Ag$_{2}$CuVTe$_{4}$ (space group P$\bar{4}$2m, No. 111), (001) surface plane, terminated by half a layer of Cu over 2 Te; r2SCAN+rVV10; calculated E$_{gap}$ at the surface: 0.46 eV